DFT results

mBEEF gives a substitutional indium impurity at the zinc site (InZn) (next to 1 Co, 2 Mg and 9 Zn) in triclinic MgCoZn11 (P-1) (sublattice concentration 1/22) a density of states within about 0.4 eV of the Fermi energy of 0.342 states/eV per atom. r2SCAN+SOC gives the (010) facet of orthorhombic NbMo4 (Fmmm) (t_film = 6.7 Å) an E_vac − EF of 4.70 eV. r2SCAN predicts that a substitutional selenium impurity at the oxygen site (SeO) (site 3 of 3) in orthorhombic CaNb3O6 (Immm) (sublattice concentration 1/24) has a density of states within about 0.4 eV of the Fermi energy of 0.284 states/eV per atom. r2SCAN gives the (010) facet of triclinic Mg2Pb2Se3Te (P1) (t_film = 4.2 Å) a calculated electronic band gap of 2.49 eV. r2SCAN+rVV10 predicts that Mn2Pd3 (I4/mmm) (remark: not the ground state) has an average volume per atom of 14.8 Å³/atom. r2SCAN gives a substitutional gallium impurity at the aluminum site (GaAl) (site 2 of 5) in tetragonal La2AuAl7 (P4mm) (sublattice concentration 1/28) a density of states within about 0.4 eV of the Fermi energy of 0.352 states/eV per atom. HSE06 gives rhombohedral Li2PbMnCl6 (R-3) a B0 of 29 GPa. LDA predicts that the (100) facet of orthorhombic SrInP (Pnma) (t_film = 14.8 Å) has an E_surf of 0.94 J/m2.